Formula	Method	Al-O distance in the transition state (breaking bond) [Å]	Magnitude of the transition state's imaginary frequency (rigid slab) [cm-1]	Net Bader charge on the adsorbate in the transition state [e]	Zero-point correction to the forward barrier [eV]
surface reaction Al(CH3O)(CH3)* → Al(CH3)* + CH3O* over Al-terminated D0_23-ZrAl3(110)	rev-vdW-DF2	2.08	77	-0.71	-0.01